Calculated properties

## TiMn$_4$Mo [F-43m]
r2SCAN results
longitudinal sound speed in the polycrystalline material: 6.735 km s⁻¹
transverse sound velocity v$_t$ of the polycrystalline aggregate: 3.111 km s⁻¹
Debye temperature from elastic constants: 452.7 K

## Mg$_3$Cu$_3$Sb$_4$ [P-43m]
PET-OMat-S (machine-learned potential) results
longitudinal sound speed in the polycrystalline material: 3.476 km s⁻¹
transverse sound velocity v$_t$ of the polycrystalline aggregate: 1.224 km s⁻¹
Debye temperature from elastic constants: 142.1 K

## Hf3Al [Pm-3n]
HSE06 results
longitudinal sound speed in the polycrystalline material: 4.070 km s⁻¹
transverse sound velocity v$_t$ of the polycrystalline aggregate: 2.297 km s⁻¹
Debye temperature from elastic constants: 276.4 K

## Ba$_4$Ni [Pm-3m]
MACE-MPA-0 (machine-learned potential) results
longitudinal sound speed in the polycrystalline material: 2.441 km s⁻¹
transverse sound velocity v$_t$ of the polycrystalline aggregate: 1.349 km s⁻¹
Debye temperature from elastic constants: 120.3 K